Calculated properties

formula & space group & method & mass density [g/cm³] & mean distance to the closest neighbouring atom [Å] & a-axis lattice constant [Å] & cell parameter along the c axis [Å] & average nearest-neighbor distance at the 6-coordinate Co site [Å] \\
\hline
CoWP2 & P63/mmc & r²SCAN & 9.683 & 2.306 & 3.290 & 11.15 & 2.251 \\